Simulation summary

When Cu<sub>2</sub>STe (#115) is calculated with GGA-PBEsol, the bulk elastic modulus is 82 GPa. We ran MS-PBEl on ZrPdSn (P63mc) and found that its electronic density of states near the Fermi level (within about 0.2 eV) is 0.264 states/eV per atom. We ran DFT-LDA on HfSn<sub>3</sub>S<sub>3</sub>Se<sub>5</sub> (#156) (+1% [11-20] uniaxial strain) and found that its E<sub>strain</sub> is 0.749 meV/atom and its σ<sub>uniaxial</sub> (tensile > 0) is 1.058 GPa. We ran r2SCAN meta-GGA on monoclinic AlNbO<sub>4</sub> and found that its static dielectric constant is 12. Experimentally, AlNbO4 (C2/m) has a static permittivity of 12 (ceramic, at microwave frequency). When NaC<sub>2</sub>O<sub>2</sub> (#12) is calculated with GGA-PBEsol, the formation energy is -1.0 eV/atom. We ran GGA-PBEsol on BaSrSbF (P4/nmm) (remark: doubtful) and found that its CBM effective mass is 1.46 m_0. We ran HSE06 hybrid DFT on Y<sub>2</sub>Co<sub>2</sub>RhSi (#12) and found that its electronic density of states near the Fermi level (within about 0.2 eV) is 0.502 states/eV per atom. We ran LDA (VWN) on TaOsRh2 (C2/m) and found that its electronic density of states near the Fermi level (within about 0.4 eV) is 0.704 states/eV per atom. When NaAgC<sub>2</sub> (#123) is calculated with AFQMC, the E<sub>coh</sub> per atom is 4.399 eV/atom. When Hf3SeS2 (Cmcm) is calculated with GGA-PBEsol, the formation energy is -1.4 eV/atom. When SiC<sub>2</sub>O<sub>4</sub> (#15) is calculated with rVV10, the polycrystalline shear modulus in the Voigt-Reuss-Hill approximation is 6.68 GPa, the VRH-averaged elastic modulus E is 17.61 GPa and the isotropic Poisson ratio (VRH) is 0.318. We ran PBEsol+DMFT on WMoS<sub>2</sub>Se<sub>2</sub> (#187) and found that its largest persistent d-electron local moment in the paramagnet is 0.036 μB and its max. d-shell μ<sub>inst</sub> is 1.747 μB. When Ba<sub>3</sub>SrZn<sub>2</sub>As<sub>2</sub>Sb<sub>2</sub> (#6) is calculated with GGA-PBEsol (remark: doubtful: the gap is so narrow that the bands may be inverted), the CBM effective mass is 0.25 m_0. We ran r2SCAN meta-GGA on Mg3TiAg4 (P4/mmm) and found that its mean atomic volume is 18 Å³/atom. We ran r2SCAN meta-GGA on ScInZr2C4 (Cmmm) (on the lattice of ScInZr2N4) and found that its mean NN distance is 2.262 Å and its average C-site bond length (6 nearest neighbors) is 2.294 Å. When AlB2-type ScB<sub>2</sub> is calculated with r2SCAN meta-GGA, the lattice parameter a is 3.143 Å, the lattice parameter c is 3.524 Å, the D<sub>calc</sub> is 3.666 g/cm3, the mean NN distance is 2.053 Å and the mean Sc–neighbor distance (12 nearest neighbors) is 2.530 Å. In experiments on ScB2 (P6/mmm), a = 3.148, c = 3.515 Å (298 K) and the density is 3.67 g/cm³ (hexagonal, theoretical density). When NbPtSi (P63mc) is calculated with GGA-PBEsol (remark: without LO-TO splitting), the ω<sub>max</sub>(Γ) is 339 cm-1. We ran GGA-PBEsol on Ga<sub>2</sub>AsSb (#25) and found that its mean atomic volume is 26 Å³/atom. When YGaF<sub>6</sub> (#225) is calculated with GGA-PBEsol, the bulk elastic modulus is 95 GPa. We ran AK13 on CaCuBiTe3 (P21/m) (remark: doubtful) and found that its directional harmonic mean hole mass ⟨1/m<sub>h</sub>*⟩⁻¹ is 0.914 m_0. When CaAl2B2O7 (R32) is calculated with HSE06 hybrid DFT, the calculated electronic band gap is 6.5 eV. When PtAgCu<sub>6</sub> (#123) is calculated with MACE-MPA-0 (machine-learned potential) (remark: without LO-TO splitting), the ω<sub>max</sub>(Γ) is 212 cm-1. When SbAs<sub>3</sub>N<sub>4</sub>O<sub>4</sub> (#1) is calculated with r2SCAN meta-GGA, the mean As–neighbor distance (4 nearest neighbors) is 1.747 Å. We ran HSE06 hybrid DFT on Pt6CdAg3 (Pm) (+1.5% biaxial strain in the (010) plane) and found that its calculated electronic band gap is 0.0 eV.